rutile stannic oxide [P4<sub>2</sub>/mnm], vacancy–vacancy complex (VSn–VO), in its lowest form at each charge by r2SCAN meta-GGA (remark: not checked against measurements) => ε(-/2-) − E<sub>v</sub> 1.04 eV, pressure coefficient of ε(-1/-2) − E<sub>V</sub> 7 meV/GPa, pressure derivative of the (-1/-2) level depth below the conduction-band minimum 47 meV/GPa
isolated Ti adatom on free-standing single-layer antimonene (β phase) by r2SCAN+rVV10 with spin–orbit coupling (remark: such values missed their lab check) => ε(+/0) − E<sub>v</sub> 0.05 eV, E<sub>c</sub> − ε(+/0) 1.18 eV, (+1/0) transition level referenced to vacuum -4.75 eV, ε(0/-) − E<sub>v</sub> 0.92 eV, E<sub>c</sub> − ε(0/-) 0.32 eV, (0/-1) transition level referenced to vacuum -3.89 eV
tetragonal germania, Zn substitutional on Ge (ZnGe), in its lowest form at each charge by HSEsol (remark: not checked against measurements) => ε(-/2-) − E<sub>v</sub> 1.06 eV, pressure coefficient of ε(-1/-2) − E<sub>V</sub> 15 meV/GPa, pressure derivative of the (-1/-2) level depth below the conduction-band minimum 37 meV/GPa
wurtzite CdSe [P63mc], P on Se's site by DD-RSH-CAM (remark: spin-orbit coupling matters here, and is left out; a charge may not be stable; an unsure finite-size correction; a lower state may be missing; this method missed its lab check) => ε(5+/3+) − E<sub>v</sub> 0.07 eV, E<sub>c</sub> − ε(5+/3+) 2.03 eV
o-hafnia [Pca2<sub>1</sub>], As substitutional on O (AsO), on the 4a site with 3 Hf + 1 O neighbours at a mean 2.21 Å by r2SCAN with HSE06 band edges (remark: a charge may not be stable; the host's gap may be too narrow; this method missed its lab check) => ε(+/0) − E<sub>v</sub> 3.18 eV, E<sub>c</sub> − ε(+/0) 2.90 eV, ε(0/-) − E<sub>v</sub> 3.29 eV, E<sub>c</sub> − ε(0/-) 2.79 eV
substitutional Sb on the B site next to V_N in suspended monolayer h-BN by r2SCAN+rVV10 (remark: such values missed their lab check) => ε(+/0) − E<sub>v</sub> 1.07 eV, (+1/0) transition level referenced to vacuum -4.98 eV, ε(0/-) − E<sub>v</sub> 3.21 eV, (0/-1) transition level referenced to vacuum -2.83 eV
cubic Y2O3 [Ia-3], interstitial Si by G0W0 from r2SCAN + r2SCAN relaxation energies (remark: a lower state may be missing; a charge may not be stable; the host's gap may be too narrow; not converged with the cell's size; not checked against measurements) => ε(-/2-) − E<sub>v</sub> 5.11 eV
chromium atom replacing molybdenum in a free-standing 2H-MoTe<sub>2</sub> monolayer by HSE06 hybrid DFT (remark: the defect holds the carrier little better than the perfect sheet does; such values missed their lab check) => ε(-/2-) − E<sub>v</sub> 1.68 eV, E<sub>c</sub> − ε(-/2-) -0.11 eV, (-1/-2) transition level referenced to vacuum -3.54 eV
monoclinic arsenic selenide, Sb substitutional on Se (SbSe), on the 4e site with 2 As neighbours at a mean 2.45 Å by HSE06 hybrid DFT (remark: a charge may not be stable; not checked against measurements) => ε(3+/+) − E<sub>v</sub> 0.06 eV, E<sub>c</sub> − ε(3+/+) 2.00 eV
S replacing one Ge atom in isolated 1L puckered GeS by r2SCAN+rVV10 (remark: one charge is never the lowest in HSE06 (negative U); an unsure charge correction; such values missed their lab check) => ε(-/2-) − E<sub>v</sub> 1.44 eV, E<sub>c</sub> − ε(-/2-) 0.54 eV, (-1/-2) transition level referenced to vacuum -3.90 eV
Cu atom inserted into amorphous Ge<sub>2</sub>As<sub>3</sub>Se<sub>5</sub>, mean over cells' lowest sites by PBEsol on r2SCAN geometries (remark: not checked against measurements; a learned potential made the glass; the guest binds to a flaw of the glass in some cells; charge or spin leaves the guest in some cells) => ε(+/0) − E<sub>v</sub> 0.70 eV, ε(0/-) − E<sub>v</sub> 0.71 eV
extra Rh atom in hydrogenated amorphous silicon carbide (SiC:H) with 42% H, mean over cells' lowest sites by HSE06 on r2SCAN geometries (remark: not checked against measurements; the glass is a bond-switching model; a charge between them is left out, as it didn't stay on the guest; inside a band) => ε(3+/+) − E<sub>v</sub> -0.24 eV
beta-silicon nitride, Ge substitutional on Si (GeSi) by r2SCAN with HSE06 band edges (remark: the host's gap may be too narrow) => ε(0/2-) − E<sub>v</sub> 4.68 eV, E<sub>c</sub> − ε(0/2-) 1.09 eV
4H-SiC [P63mc], interstitial F, in its lowest form at each charge by DD-r2SCAN (remark: not checked against measurements) => ε(+/-) − E<sub>v</sub> 1.03 eV, pressure coefficient of ε(+1/-1) − E<sub>V</sub> -3 meV/GPa, pressure derivative of the (+1/-1) level depth below the conduction-band minimum 6 meV/GPa
alpha-quartz silicon dioxide [P3<sub>2</sub>21], P substitutional on Si (PSi) by DD-RSH-CAM (remark: the host's gap may be too wide; this method missed its lab check) => ε(+/-) − E<sub>v</sub> 8.21 eV, E<sub>c</sub> − ε(+/-) 2.71 eV
interstitial O in amorphous In-Ga-Zn oxide (In:Ga:Zn = 3:1:2), at a site where it rests at charge 0 as a peroxide ion, with O bonded to Zn at 2.02 Å, and O bonded to Zn at 1.93 Å, Ga at 1.98 Å, In at 2.39 Å by HSE06 hybrid DFT (remark: a learned potential made the glass; not checked against measurements, and a related check on crystals missed; one site in one model) => ε(0/2-) − E<sub>v</sub> 1.38 eV
Si-for-Sn substitution in a freestanding 1T-phase SnS<sub>2</sub> monolayer by HSE06 hybrid DFT (remark: one charge is never the lowest in HSE06 (negative U); such values missed their lab check) => ε(2+/+) − E<sub>v</sub> 0.91 eV, E<sub>c</sub> − ε(2+/+) 1.61 eV, (+2/+1) transition level referenced to vacuum -6.53 eV
zinc-blende Ge<sub>0.5</sub>Si<sub>0.5</sub>, In substitutional on Ge (InGe) by HSE06 hybrid DFT (remark: may be too deep; not checked against measurements) => ε(0/-) − E<sub>v</sub> 0.19 eV, E<sub>c</sub> − ε(0/-) 0.90 eV
Co atom inserted into amorphous Al<sub>2</sub>O<sub>3</sub>, mean over cells' lowest sites by HSE06 on r2SCAN geometries (remark: not checked against measurements; a learned potential made the glass; an electronic state is unsure) => ε(3+/2+) − E<sub>v</sub> 0.29 eV
sinoite (disilicon dinitride oxide), Sb substitutional on Si (SbSi) by G0W0 from r2SCAN + r2SCAN relaxation energies (remark: an unsure finite-size correction; the host's gap may be too narrow; not converged with the cell's size; not checked against measurements) => ε(-/3-) − E<sub>v</sub> 6.30 eV
wurtzite beryllia [P6<sub>3</sub>mc], H in an interstitial position (H<sub>i</sub>), in its lowest form at each charge by HSE06 hybrid DFT (remark: not checked against measurements) => ε(+/-) − E<sub>v</sub> 5.51 eV, pressure coefficient of ε(+1/-1) − E<sub>V</sub> 6 meV/GPa, pressure derivative of the (+1/-1) level depth below the conduction-band minimum 44 meV/GPa
zinc-blende BP [F-43m], Ta on B's site by G0W0 from r2SCAN + r2SCAN relaxation energies (remark: spin-orbit coupling matters here, and is left out; less sure for a partly filled d or f shell; a charge may not be stable; not converged with the cell's size; not checked against measurements) => ε(2+/+) − E<sub>v</sub> 0.67 eV
YAG (Y3Al5O12) [Ia-3d], Ti on Y's site by r2SCAN with HSE06 band edges (remark: less sure for a partly filled d or f shell; the host's gap may be too narrow; this method missed its lab check) => ε(+/0) − E<sub>v</sub> 3.30 eV, E<sub>c</sub> − ε(+/0) 2.95 eV, ε(0/-) − E<sub>v</sub> 5.01 eV, E<sub>c</sub> − ε(0/-) 1.24 eV
rock-salt magnesia, P substitutional on O (PO), net spin 1 μB at charge +2 and 2 μB at charge +1 by DD-r2SCAN (remark: one charge is never the lowest (negative U)) => ε(2+/+) − E<sub>v</sub> 2.77 eV, E<sub>c</sub> − ε(2+/+) 5.86 eV
N on O's site in amorphous In-Zn oxide (In:Zn = 1:5), mean over sites by HSE06 hybrid DFT (remark: a learned potential made the glass; not checked against measurements, and a related check on crystals missed) => ε(+/-) − E<sub>v</sub> 1.46 eV
an extra Y atom in amorphous Si3N4, mean over cells' lowest sites by DD-PBE0 on r2SCAN geometries (remark: not checked against measurements; a learned potential made the glass; the guest binds to a flaw of the glass in some cells; an electronic state is unsure; charge or spin leaves the guest in some cells) => ε(+/0) − E<sub>v</sub> 3.26 eV
vacancy of Se beside a vacancy of Se across the layer in free-standing monolayer 2H-WSe2 by r2SCAN+rVV10 (remark: such values missed their lab check) => ε(0/-) − E<sub>v</sub> 1.46 eV, E<sub>c</sub> − ε(0/-) 0.24 eV, (0/-1) transition level referenced to vacuum -3.89 eV, ε(-/2-) − E<sub>v</sub> 2.28 eV, E<sub>c</sub> − ε(-/2-) -0.58 eV, (-1/-2) transition level referenced to vacuum -3.06 eV
Ni adatom on freestanding monolayer 1T-PtSe<sub>2</sub> by r2SCAN+rVV10 with spin–orbit coupling (remark: such values missed their lab check) => ε(0/-) − E<sub>v</sub> 1.25 eV, E<sub>c</sub> − ε(0/-) 0.14 eV, (0/-1) transition level referenced to vacuum -4.50 eV
interstitial Ni in a-SiN:H with 20 at.% H, mean over cells' lowest sites by r2SCAN meta-GGA (remark: not checked against measurements; the glass is a bond-switching model; the guest binds to a flaw of the glass in some cells; charge or spin leaves the guest in some cells; inside a band) => ε(3+/2+) − E<sub>v</sub> -0.65 eV
Cl on S's site beside Cl on S's site in the same plane in free-standing monolayer 2H-WS2 by r2SCAN+rVV10 (remark: such values missed their lab check) => ε(0/-) − E<sub>v</sub> 2.01 eV, E<sub>c</sub> − ε(0/-) -0.04 eV, (0/-1) transition level referenced to vacuum -3.94 eV
diamond cubic Si [Fd-3m], Au on Si's site next to interstitial H, net spin 2 μB at charge 0 and 1 μB at charge -1 by HISS (remark: the spin is unsure; this method missed its lab check) => ε(0/-) − E<sub>v</sub> 0.82 eV, E<sub>c</sub> − ε(0/-) 0.60 eV
P-for-S substitution in a freestanding 1T-phase HfS<sub>2</sub> monolayer by HSE06 hybrid DFT (remark: one charge is never the lowest in HSE06 (negative U); such values missed their lab check) => ε(+/0) − E<sub>v</sub> 0.83 eV, E<sub>c</sub> − ε(+/0) 1.36 eV, (+1/0) transition level referenced to vacuum -6.23 eV, ε(0/-) − E<sub>v</sub> 0.80 eV, E<sub>c</sub> − ε(0/-) 1.38 eV, (0/-1) transition level referenced to vacuum -6.25 eV